Computed values

| Formula | Symmetry | Functional | Result |
|---|---|---|---|
| monoclinic Tl₂MnNp₂Se₆ | C2/m | r2SCAN+rVV10 | magnitude of ms(Mn) with SOC 4.41 Bohr magnetons; magnitude of ms(Np) with SOC 2.90 Bohr magnetons |
| monoclinic WMo₃ | Cm | r2SCAN | bare plasma frequency ωpl 6.93 eV; rms band velocity at the Fermi level 7.60 ×10⁵ m/s; ρ0λ product 8.73 ×10⁻¹⁶ Ω m²; plasma frequency along the direction where it is lowest 6.89 eV; ωp,max 6.97 eV; best-axis ρλ 8.59 ×10⁻¹⁶ Ω m² |
| monoclinic Ba₅AuP | P2₁/m | r2SCAN+rVV10 | mean Bader atomic volume of barium 49.4 Å^3; mean Bader atomic volume of gold 52.2 Å^3; mean Bader atomic volume of phosphorus 43.2 Å^3 |
| tetragonal BaNi₂SbAs | I4mm | r2SCAN | imaginary part of the dielectric constant due to interband transitions at 3 eV 5.2; imaginary part of the dielectric constant due to interband transitions at 5 eV 6.4 |
| tetragonal LaMg₄Ir₂ | P4₂/mnm | r2SCAN | unscreened free-electron (Drude) plasma energy 3.72 eV; minimum Drude plasma frequency over polarization directions 3.40 eV; energy of the lowest-lying plasmon 10.96 eV; quasi-static Q_LSPR (−ε1/ε2) at 633 nm 0.26; solar energy absorption of an opaque layer 38 %; visible light transmittance of a 10 nm film 24 % |
| Nb3W2Mo | Imma | r2SCAN | worst-axis ρ0λ 8.64 ×10⁻¹⁶ Ω m² |
| double perovskite Cs₂NaScF₆ | - | HSE06 | calculated minimum direct band gap 9.46 eV; calculated energy gap including spin-orbit interaction 9.38 eV |
| triclinic MgW₄O₁₂ | P1 | r2SCAN+U | mean Bader atomic volume of magnesium 4.9 Å^3; mean Bader atomic volume of tungsten 9.2 Å^3; mean Bader atomic volume of oxygen 13.7 Å^3 |
| rhombohedral Tl₆PoO₆ | R3̄ | r2SCAN | density-of-states mass of conduction electrons 1.5 m₀; electron effective density of states (Nc) at 300 K 4.4e+19 per cm³; energy separation to the next conduction band 1.18 eV; hole eff. mass 2.0 m₀; valence-band density-of-states effective mass 7.6 m₀; VB effective density of states at 300 K 5.2e+20 per cm³ |
| orthorhombic Ti₆Co₅Pd | Immm | r2SCAN | local magnetic moment on Pd 0.08 Bohr magnetons |
| rhombohedral Mg₃Au₂Al₇ | R3̄m | r2SCAN | occupation n_5d per Au atom 9.6; Au 5d-band center vs. EF (occupied states) -6.00 eV; occupation n_3p per Al atom 2.6; Al 3p-band center vs. EF (occupied states) -3.99 eV |
| orthorhombic AgZrSnS₄ | Imma | r2SCAN | imaginary part of the dielectric constant due to interband transitions at 3 eV 6.7; imaginary part of the dielectric constant due to interband transitions at 5 eV 8.4 |
| orthorhombic Y₃CuAg | Cmcm | r2SCAN | magnetic moment 0.0 μ_B/atom |
| tetragonal Hf₂RhZn | P4/mmm | r2SCAN | absorptive part ε2 of the interband dielectric function averaged from 800 to 2500 nm 33 |
| monoclinic KLa₅V₂O₁₃ | C2/m | r2SCAN | shear modulus of elasticity 38.8 GPa; elastic modulus (E) 103 GPa; Poisson's ratio 0.33; mass per unit volume 5.21 g/cm³; bulk modulus under hydrostatic loading 98.5 GPa; universal anisotropic index 0.34 |
| rhombohedral KTl₂VCl₆ | R3̄ | r2SCAN+U+rVV10 | local magnetic moment on V 1.75 Bohr magnetons |
| monoclinic Hf₄Fe₂Ga₅ | P2/m | r2SCAN | bare plasma frequency ωpl 3.45 eV; rms band velocity at the Fermi level 3.96 ×10⁵ m/s; ρ0λ product 17.9 ×10⁻¹⁶ Ω m²; plasma frequency along the direction where it is lowest 2.54 eV; ωp,max 4.59 eV; best-axis ρλ 10.8 ×10⁻¹⁶ Ω m² |
| tetragonal ZrFe₂P₂ | I4/mmm | r2SCAN | average volume per atom 13 Å³/atom |
| tetragonal CaMg₆In₂ | P4/mmm | r2SCAN | ε′(633 nm) -24; ε″(633 nm) 19 |
| trigonal Fr₃Hg₂F₉ | P3̄m1 | r2SCAN | magnetic moment 0.0 μ_B/atom |
| cubic MnCo₄In | F4̄3m | r2SCAN | local magnetic moment on Mn 3.78 Bohr magnetons; local magnetic moment on Co 1.92 Bohr magnetons; local magnetic moment on In -0.07 Bohr magnetons |
| monoclinic Cs₃ThNp₂Se₆ | C2/m | r2SCAN+rVV10 | magnetic moment 0.7 μ_B/atom |
| tetragonal Ca₂Pt₄CuSi₃ | P4̄m2 | r2SCAN | imaginary part of the dielectric constant due to interband transitions at 0.5 eV 67; imaginary part of the dielectric constant due to interband transitions at 0.75 eV 47; imaginary part of the dielectric constant due to interband transitions at 1 eV 30; imaginary part of the dielectric constant due to interband transitions at 1.25 eV 23; imaginary part of the dielectric constant due to interband transitions at 1.5 eV 21; imaginary part of the dielectric constant due to interband transitions at 2 eV 12 |
| hexagonal HgVSe₂ | P6₃/mmc | r2SCAN+rVV10 | magnitude of ms(V) with SOC 1.04 Bohr magnetons |
| orthorhombic Hf₆ZrAl | Amm2 | r2SCAN | imaginary part of the dielectric constant due to interband transitions at 0.5 eV 86; imaginary part of the dielectric constant due to interband transitions at 0.75 eV 70; imaginary part of the dielectric constant due to interband transitions at 1 eV 51; imaginary part of the dielectric constant due to interband transitions at 1.25 eV 36; imaginary part of the dielectric constant due to interband transitions at 1.5 eV 29; imaginary part of the dielectric constant due to interband transitions at 2 eV 23 |
| monoclinic Sc₆Pt₅Ge | P2/m | r2SCAN | density of states at the Fermi level 0.49 per eV per atom |
| tetragonal Ba₂MgAgAu | P4/nmm | r2SCAN | reflectance (λ = 450 nm) 69 %; reflectance (λ = 550 nm) 78 %; reflectance (λ = 633 nm) 77 %; reflectance (λ = 650 nm) 76 % |
| tetragonal Ti₂Mn₅AlB₂ | P4/mbm | r2SCAN | occupation n_2p per B atom 2.8; B 2p-band center vs. EF (occupied states) -3.79 eV |
| hexagonal Hf₃Co₂Ni₃ | P6̄2m | r2SCAN | calculated band-gap energy 0.0 eV |
| orthorhombic Ba₇Ga₄Sb₉ | Pmmn | r2SCAN+rVV10 | occupation n_5p per Ba atom 6.0; Ba 5p-band center vs. EF (occupied states) -14.02 eV; occupation n_4s per Ga atom 1.2; Ga 4s-band center vs. EF (occupied states) -7.23 eV; occupation n_4p per Ga atom 2.2; occupation n_5s per Sb atom 1.7 |
| ZrInGa2 | P4/mmm | r2SCAN | average volume per atom 19 Å³/atom |
| Li2FeF4 | P21/c | r2SCAN+U | magnetic moment 0.0 μ_B/atom |